Calculated properties

formula; space group; functional; result
NbRb₂F₆; P3̄m1, no. 164; r2SCAN meta-GGA; "average partial charge on rubidium by Bader partitioning 0.92 e; average partial charge on niobium by Bader partitioning 2.70 e; average partial charge on fluorine by Bader partitioning -0.76 e"
YIrZn11; C2/m; r2SCAN meta-GGA; "average partial charge on yttrium by Bader partitioning 1.67 e; average partial charge on iridium by Bader partitioning -1.33 e; average partial charge on zinc by Bader partitioning -0.03 e"
FeTiSi₂; Immm, no. 71; r2SCAN meta-GGA; "average partial charge on titanium by Bader partitioning 1.35 e; average partial charge on iron by Bader partitioning -0.45 e; average partial charge on silicon by Bader partitioning -0.45 e"
Sr3In2O5F2; I4/mmm; r2SCAN meta-GGA; "average partial charge on strontium by Bader partitioning 1.64 e; average partial charge on indium by Bader partitioning 1.96 e; average partial charge on oxygen by Bader partitioning -1.42 e; average partial charge on fluorine by Bader partitioning -0.87 e"
Co2In2O7; I41/amd; r²SCAN+U; "average partial charge on cobalt by Bader partitioning 1.71 e; average partial charge on indium by Bader partitioning 2.01 e; average partial charge on oxygen by Bader partitioning -1.06 e"
Pt₅LaSb; R3̄, no. 148; r2SCAN meta-GGA; "average partial charge on lanthanum by Bader partitioning 1.73 e; average partial charge on platinum by Bader partitioning -0.50 e; average partial charge on antimony by Bader partitioning 0.79 e"
CrV₂Ge; P4₂/mmc, no. 131; r2SCAN meta-GGA; "average partial charge on vanadium by Bader partitioning 0.55 e; average partial charge on chromium by Bader partitioning 0.17 e; average partial charge on germanium by Bader partitioning -1.27 e"
SrRb₂P₂O₆; C2/m, no. 12; r2SCAN meta-GGA; "average partial charge on rubidium by Bader partitioning 0.87 e; average partial charge on strontium by Bader partitioning 1.69 e; average partial charge on phosphorus by Bader partitioning 3.03 e; average partial charge on oxygen by Bader partitioning -1.58 e"